DFT results

When an O atom (bonded to O and Si of the surface) of adsorbed atomic O on α-cristobalite SiO2 (101) with silanol number αOH = 4.9 nm⁻² (single silanols) (surface concentration Γ = 0.61 nm⁻²) is calculated with r2SCAN ΔSCF on r2SCAN+rVV10 geometries (remark: its lab check passed, but had no case like this; at best metastable, as a reacted form is lower; a bond of the surface opens), the initial-state part of the O 1s shift (relative to the substrate's own line) is 1.24 eV. We ran HSE06 on r2SCAN geometries on an O atom (bonded to 2 In and 2 Zn at 1.96 to 2.32 Å) in low-density non-crystalline InGaZnO4 (mass density 4.75 g/cm³) (quenched, defect-free, sample ID 3) (remark: such values missed their lab check; a learned potential made the glass) and found that its quadrupole coupling C_Q of ¹⁷O is 2.48 MHz.